Crystal & Symmetry & System & Theory & Remark & Result \\
\hline
ZnIn₂TeSe₃ & #1 & Se vacancy (V_{Se}), on the 1a site, fractional coordinates 0.65, 0.62, 0.75 & r²SCAN+rVV10 with HSE06 band edges & further charges may be stable & (2+/0) charge transition level above the VBM 0.23 eV; (2+/0) charge transition level below the CBM 1.43 eV; (0/2-) charge transition level above the VBM 1.65 eV; (0/2-) charge transition level below the CBM 0.01 eV \\
CdIn4P4Se & R3m & C on P's site, site 3a at 0 0 0.25 & r²SCAN+rVV10 with HSE06 band edges & - & (0/-) charge transition level above the VBM 0.06 eV; (0/-) charge transition level below the CBM 1.19 eV \\
SrSn₂Cl₆·5H₂O & #15 & substitutional In impurity at the Sn site (In_{Sn}) & DD-RSH-CAM & - & (+/-) charge transition level above the VBM 3.10 eV; (+/-) charge transition level below the CBM 3.05 eV \\
Ca₂MgAs₂ & #36 & Mg vacancy (V_{Mg}) & r²SCAN+rVV10 with HSE06 band edges & further charges may be stable & (-/2-) charge transition level above the VBM 0.55 eV; (-/2-) charge transition level below the CBM 1.35 eV \\
Mg₂CdSe₃ & #9 & H interstitial (Hᵢ) & HSE06 & - & (+/-) charge transition level above the VBM 1.93 eV; (+/-) charge transition level below the CBM 0.96 eV \\
Ag₂BeGeSe₄ & #82 & substitutional Li impurity at the Be site (Li_{Be}) & r²SCAN with HSE06 band edges & - & (0/-) charge transition level above the VBM 0.07 eV; (0/-) charge transition level below the CBM 1.62 eV \\
Y₂Se₃ (yttrium(III) selenide) & #70 & substitutional N impurity at the Se site (N_{Se}), 32h site at (0.12, 0.37, 0.21) & HSE06 & further charges may be stable & (+/-) charge transition level above the VBM 0.12 eV; (+/-) charge transition level below the CBM 1.96 eV \\
monoclinic fergusonite lutetium niobate & - & O vacancy (V_{O}), 8f site, fractional coordinates 0.25, 0.03, 0.79 & HSE06 & - & (2+/+) charge transition level above the VBM 3.38 eV; (2+/+) charge transition level below the CBM 1.84 eV; (+/0) charge transition level above the VBM 3.90 eV; (+/0) charge transition level below the CBM 1.32 eV; (0/-) charge transition level above the VBM 4.73 eV; (0/-) charge transition level below the CBM 0.50 eV \\